DFT results

When a CaScPt₂Ga₂(112̄0) slab [P3̄m1] (4.4 Å film) is calculated with HSE12s (remark: doubtful: it includes the strain energy of another functional's geometry), the specific surface energy is 1.33 J/m^2. When NaPdTl2F6 [I4/mmm] is calculated with r²SCAN, the formation energy per atom is -1.99 eV/atom. When Rb₂BaCd₂Se₂S₂ [Cm] is calculated with r²SCAN (remark: doubtful), the harmonic mean of the directional hole effective masses is 1.090 m_0. When Nb₂VMo [F4̄3m] is calculated with AM05, the electronic density of states near the Fermi level (within about 0.4 eV) is 1.238 states/eV per atom. When a K₂NaRhF₆(110) slab [Fm3̄m] (11.8 Å film) is calculated with r2SCAN+SOC, the theoretical min. direct gap is 2.170 eV. When Y₉In₃O₂ [P3̄m1] is calculated with vdW-DF-cx, the electronic density of states near the Fermi level (within about 0.4 eV) is 0.789 states/eV per atom. When the (100) surface of Y2PdGe2 [P4/mbm] (13.5 Å film) is calculated with optB88-vdW, the electronic density of states near the Fermi level (within about 0.2 eV) is 0.579 states/eV per atom. We ran r²SCAN on a Heusler Ni₂MnSn(110) slab (8.4 Å film) and found that its E_vac − EF is 4.45 eV. We ran EAM (force field) on MoPt3Cu2 [P4/mmm] and found that its VRH shear modulus G is 48.13 GPa, its E_Hill is 133.4 GPa, its C11 is 297.4 GPa, its C12 is 123.7 GPa, its C13 is 177.3 GPa and its C33 is 207.7 GPa. We ran r²SCAN on a ZnAlSbTe(112̄0) slab [R3m] (4.3 Å film) and found that its EA is 3.38 eV. When an Y₃AuZn₂(101̄0) slab [P3̄m1] (13.0 Å film) is calculated with HSE06, the E_vac − EF is 3.43 eV. When a neutral S vacancy in MgZn3STe3 [Amm2] (32-atom cell) is calculated with HSE06, the theoretical widest band gap in the vicinity of the Fermi level is 1.721 eV and the theoretical energy gap between occupied and unoccupied states is 1.721 eV.